compound; symmetry; system; functional; remark; result
CH3N(CH3)CH2C(CH3)O adsorbed on Al-terminated NiAl(100); -; -; r2SCAN+rVV10//rev-vdW-DF2; the same calculation in rev-vdW-DF2 missed its lab check on binding energies; "adsorption free energy in the harmonic approximation at 200 °C and 10 Pa -2.01 eV; adsorption free energy in the harmonic approximation at 300 °C and 10 Pa -1.68 eV; adsorption free energy in the harmonic approximation at 400 °C and 10 Pa -1.35 eV"
V_O–F complex near the Si(001)/HfSiO4 interface; -; a-HfSiO4 region, 0.4 Å from interface 1 (top face of Si(001) facing HfSiO4); HISS; "one site in one model; not checked against measurements"; "reaction energy ΔE for passivation with a reservoir of F2 molecules (Fermi level in the middle of the silicon band gap, negative when exothermic) -4.91 eV; defect passivation energy with HF as the reactant and 1/2 H2 as the byproduct (Fermi energy at the center of the silicon bandgap, negative if exothermic) -1.86 eV"
Si(100)(2×1) with 0.5 ML OH and 0.5 ML H paired on each dimer, with OH confined to one side of the row; -; "Si atom (in a molecule with no bond to the surface; bonded to O and 3 C) of intact adsorbed SiMe3(OEt), adsorbate coverage of 0.85 per nm²"; PBEsol ΔSCF on r2SCAN+rVV10 geometries; "its lab check passed, but had no case like this; the surface is metastable, as it has a lower form"; "Si 2p3/2 core ionization energy (relative to the vacuum level of the surface with no adsorbate, calibrated using one experimental peak) 106.19 eV; ΔBE(Si 2p3/2) vs. the substrate peak 2.48 eV"
gallium monoarsenide; -; pair made of sulfur substituting for arsenic and the arsenic vacancy (S(As)–V(As)), net magnetization 1 μB (q = +1), 0 μB (q = 0); DD-r2SCAN; "one charge is never the lowest (negative U); such values missed their lab check"; "vertical emission energy for radiative capture of an electron by the defect in charge state +1 0.62 eV; vertical photoionization energy for hole emission from charge state +1 0.72 eV"
gaseous InMe2(OiPr); -; name: isopropoxodimethylindium; binary-encounter-Bethe (BEB) theory on G0W0 levels//ωB97X-D3(BJ); this method missed its lab check; total electron ionization (EI) cross-section maximum 22.0 Å²
α-quartz SiO2; P3221; S on O's site next to S on O's site, charge +1, spin 1/2, about C2 symmetry, nucleus: Si with 3 O at 1.59 to 1.60 Å and 1 S at 2.13 Å, 2.13 Å from the atom with the most spin, mean of 2 alike; HSE06; the isotropic part lacks core polarization; "A_iso(²⁹Si) 13.5 MHz; anisotropic HF interaction constant b for ²⁹Si (defined by A∥ = a + 2b) -0.66 MHz"
single O vacancy in the near-interface region of an amorphous SiO2/(010)-oriented β-Ga2O3 structure; -; 4.3 Å from interface 1 in a-SiO2, coordinated by 2 Si; HSE06; "one site in one model; a nearby site is lower; a lower state of another sort isn't counted; not converged with the cell's size; this method missed its lab check"; "(+2/0) charge-state transition level above the valence-band edge of β-Ga2O3 2.28 eV; transition level below conduction band of β-Ga2O3 (+2/0) 1.91 eV; thermodynamic transition level ε(+2/0) relative to the valence band maximum of amorphous SiO2 2.63 eV; (+2/0) charge transition level below the CBM of amorphous SiO2 4.84 eV"
4H-SiC; P63mc; Cl on C's site next to Sc on Si's site, 4H polytype, charge +1, spin 1/2, on the quasi-cubic site of C and the quasi-cubic site of Si, about Cs symmetry, nucleus: Si with 4 C at 1.88 to 1.90 Å, 3.31 Å from the atom with the most spin; PBEsol on HSE06 geometries; -; net spin within the atom's Voronoi cell 0.018 electrons